Calculated properties

| crystal | symmetry | system | theory | remark | substitution energy E_sub [eV] |
|---|---|---|---|---|---|
| HfZrS3Te | P-3m1 | Cl substituting for S (site 3 of 3), 1 in 18 | MACE-MPA-0 (machine-learned potential) | doubtful: it includes the strain energy of another functional's geometry | -0.28 |
| Al2TaHf3C2 | No. 156 | Y_Hf (site 2 of 3), 1 out of 12 | LDA | doubtful: it includes the strain energy of another functional's geometry | 1.41 |
| Al4CuNi2Co | No. 166 | Pd_Ni, 1 out of 8 | HSE06 | - | -0.43 |
| MoRu2Ni | P4/mmm | Au substituting for Ru, 1 in 16 | r²SCAN | - | 0.83 |
| Na2TeO3 | P21/c | Se substituting for O (site 3 of 3), 1 in 24 | SevenNet-l3i5 (machine-learned potential) | - | 2.77 |
| BeRbCl3 | C2/m, monoclinic | K at the Rb position, 1-in-6 replacement | PBEsol | - | 0.12 |
| BiGa3 | No. 194 | Pb_Bi, 1 out of 6 | rMS-RPBEl | doubtful: it includes the strain energy of another functional's geometry | -0.06 |
| RuV15 | No. 221 | Cr_V (site 4 of 4), 1 out of 30 | PBEsol | - | -0.06 |
| AlPd3Pt4 | No. 12 | Ga_Al, 1 out of 4 | MACE-MPA-0 (machine-learned potential) | - | 0.94 |
| Al5NiPt3 | No. 156 | Ga_Al (site 4 of 5), 1 out of 20 | HSE06 | doubtful: it includes the strain energy of another functional's geometry | 0.48 |
| potassium orthostannate (K4SnO4) | No. 2 | Ca_K (site 4 of 4), 1 out of 16 | PBEsol | - | -1.20 |
| MoW2Ge3Si3 | No. 42 | Zn_Si (next to 1 Ge, 4 Mo, 4 Si and 1 W), 1 out of 12 | r²SCAN | - | 1.01 |
| wurtzite-stannite Cu2MgSiS4 | - | Mo_Mg, 1 out of 4 | r2SCAN+D3(BJ)-ATM | - | 4.28 |
| MgP2 | No. 64 | Te_P (4-fold site), 1 out of 24 | r²SCAN | doubtful | 1.57 |
| Al2Nb3C | No. 213 | Cr_Nb, 1 out of 24 | MACE-MPA-0 (machine-learned potential) | - | 1.10 |
| Rh6ScP4 | No. 174 | Ru_Rh (11-fold site), 1 out of 18 | optPBE-vdW | doubtful: it includes the strain energy of another functional's geometry | 0.22 |